Calculated properties

crystal	symmetry	case	theory	energy of formation [eV]
Zr4AgZn	P4/mmm, #123	neutral Zn antisite on the Ag site (Zn(Ag)), 24-atom cell, from the pure elements	SevenNet-l3i5 (machine-learned potential)	0.00